DFT results

According to HISS, a near-interface O vacancy complexed with 2 F atoms at a-Al$_2$O$_3$/β-Ga$_2$O$_3$($\bar{2}$01) (depth 1.1 Å in β-Ga$_2$O$_3$ (from interface 1)) (remark: one site in one model; includes a wider rearrangement of the stack; not checked against measurements) has a passivation reaction energy (negative if exothermic) exchanging atoms with F2 molecules (Fermi level at mid-gap of β-Ga2O3) of -5.71 eV and a passivation reaction energy (negative if exothermic) from 2 HF, releasing H2 (Fermi level at mid-gap of β-Ga2O3) of 0.38 eV.

At the DFT-r2SCAN level, an O vacancy with added 2 F near the interface of HfSiO4 on Si(001) (0.4 Å into the amorphous HfSiO4 from interface 1, the upper (001) face of Si against HfSiO4) (remark: one site in one model; not checked against measurements) shows an energy of the passivation reaction with respect to free F$_2$ molecules, for a Fermi level at the center of the Si bandgap (negative values exothermic) of -8.95 eV and a passivation reaction energy (negative if exothermic) from 2 HF, releasing H2 (Fermi level at mid-gap of Si) of -3.32 eV.

According to HISS, F at an O vacancy near the interface of SiO$_2$ with the polar faces of 4H-SiC (depth 5.0 Å from interface 1 into amorphous SiO$_2$, 4H-SiC Si face (0001)) (remark: one site in one model; not checked against measurements) has a ΔE$_r$ for passivation at E$_F$ = (E$_c$ + E$_v$)/2 of 4H-SiC (atoms exchanged with F$_2$ molecules, negative = exothermic) of -5.01 eV and a ΔE$_{pass}$ for HF → 1/2 H$_2$ passivation (exothermic < 0), E$_F$ at midgap of 4H-SiC of -1.97 eV.

At the HISS level, near-interfacial V_O defect containing 2 added F atoms, a-HfO$_2$ on a-InGaZnO$_4$ (in the amorphous HfO$_2$, 5.7 Å away from interface 1) (remark: one site in one model; a lower structure may be missing; not checked against measurements) shows a ΔE of the passivation reaction with F$_2$ molecules as reference, E$_F$ = midgap of a-InGaZnO$_4$ (ΔE < 0 exothermic) of -4.68 eV and a passivation energy by reaction with 2 HF molecules and release of H$_2$, negative if exothermic, Fermi level at midgap of amorphous InGaZnO$_4$ of 1.41 eV.